Simulation summary

We ran r2SCAN on an O vacancy with added N near the interface of amorphous SiO2 on amorphous InGaZnO4 (model 2) (1.3 Å into the amorphous InGaZnO4 from interface 2) (remark: one site in one model; a lower structure may be missing; includes a wider rearrangement of the stack; an unsure charge correction; not checked against measurements) and found that its detachment energy of nitrogen as a free atom when the Fermi level lies at the valence band edge of amorphous InGaZnO4 is 4.81 eV and its E_bind of N (isolated-atom reference, positive = stable against loss of the atom), E_F at mid-gap of amorphous InGaZnO4 is 2.54 eV.